Simulation summary

Crystal & Symmetry & Functional & Result \\
\hline
rhombohedral AsS$_3$Sc$_8$Se$_4$ & R$\bar{3}$m & r²SCAN & average Bader charge of Sc 1.61 e; average Bader charge of As -1.89 e; average Bader charge of Se -1.46 e; average Bader charge of S -1.72 e \\
monoclinic Ag$_3$Ca$_3$Pd & C2/m & r²SCAN & average Bader charge of Ca 1.37 e; average Bader charge of Pd -1.08 e; average Bader charge of Ag -1.01 e \\
monoclinic Cu$_2$La$_2$O$_5$ & Cc & r2SCAN+U & average Bader charge of La 2.14 e; average Bader charge of Cu 1.12 e; average Bader charge of O -1.30 e \\
tetragonal Ba$_2$Ga$_4$MgSn$_3$ & P$\bar{4}$m2 & r²SCAN & average Bader charge of Ba 1.25 e; average Bader charge of Mg 1.33 e; average Bader charge of Ga -0.63 e; average Bader charge of Sn -0.45 e \\
MgPt4P6 & C2/c & r²SCAN & average Bader charge of Mg 1.65 e; average Bader charge of Pt -0.50 e; average Bader charge of P 0.06 e \\
triclinic BaCoO$_5$Ru & P$\bar{1}$ & r2SCAN+U & average Bader charge of Ba 1.62 e; average Bader charge of Co 1.61 e; average Bader charge of Ru 2.16 e; average Bader charge of O -1.08 e \\
ZnPdRh2O6 & Cmmm & r²SCAN & average Bader charge of Zn 1.37 e; average Bader charge of Pd 1.07 e; average Bader charge of Rh 1.60 e; average Bader charge of O -0.94 e \\
hexagonal BSe$_2$Ti$_6$ & P$\bar{6}$2m & r²SCAN & average Bader charge of Ti 0.94 e; average Bader charge of B -2.15 e; average Bader charge of Se -1.74 e \\
monoclinic GeLa$_2$Ni & P2$_1$/m & r²SCAN & average Bader charge of La 1.23 e; average Bader charge of Ni -1.08 e; average Bader charge of Ge -1.38 e \\
tetragonal Ba$_8$HSb$_5$ & I$\bar{4}$ & r2SCAN+rVV10 & average Bader charge of Ba 1.26 e; average Bader charge of Sb -1.86 e; average Bader charge of H -0.80 e \\
tetragonal MnPt$_3$Ti$_2$ & P4/mmm & r²SCAN & average Bader charge of Ti 1.43 e; average Bader charge of Mn 0.90 e; average Bader charge of Pt -1.26 e \\
La2Au3Ga6 & P-62m & r²SCAN & average Bader charge of La 1.64 e; average Bader charge of Au -1.35 e; average Bader charge of Ga 0.13 e \\